With rev-vdW-DF2//r²SCAN+rVV10, we obtain for the reaction [C4H10O3P]H* + Hf(NEtMe)4 → [C4H10O3P]Hf(NEtMe)3* + HNEtMe (Hf(NEtMe)4 = tetrakis(ethylmethylamido)hafnium) at a full inhibitor layer of butylphosphonic acid (bound by BuPO3H2 + OH* → PC4H10O3* + H2O; 3.3 per nm²) on amorphous HfO2 with 6.7 OH per nm² (1.19 nm² cell) (remark: not checked against measurements; one patch of a glass that a learned potential made) a reaction energy (from the separated reactants to the adsorbed products) of -0.97 eV and a reaction energy (from the separated reactants to the separated products) of -0.43 eV.